First-principles data

CdHgZn3S5 [R3m, No. 160], (11-20) plane strained biaxially by -0.75% by LDA => m_h* (harmonic average over directions) 0.352 m_e, strain energy per atom 0.883 meV atom⁻¹, mean in-plane normal stress in the tension-positive convention -0.900 GPa
RbCuO [I4/mmm, No. 139], initial structure: I-4m2 by MACE-MPA-0 (machine-learned potential) => relative energy E_rel (reference: I4/mmm structure) 0.00 meV atom⁻¹
CdZnSSe [R3m, No. 160] by Stillinger-Weber (force field) => volume 23.8 Å3/atom
rock salt hafnium(III) nitride by optB88-vdW => density of electronic states g(E) within roughly 0.2 eV on either side of the Fermi level 0.310 states/eV per atom, Fermi velocity averaged over the Fermi surface 10.70 10⁵ m/s